{"formula": "Zr3WRu2Si3", "sg": "Amm2", "xc": "SCAN", "density of states N(E) averaged over approximately EF ± 0.2 eV [states/eV per atom]": 0.350}
{"formula": "TiSSe", "case": "sheet, uniaxial strain of +2.4% in the sheet plane, transverse to the shortest primitive vector, no Poisson relaxation", "xc": "PBEsol", "density of states N(E) averaged over approximately EF ± 0.2 eV [states/eV per atom]": 0.252, "strain energy [meV per atom]": 3.973, "uniaxial stress (tension positive) [N/m]": 1.705}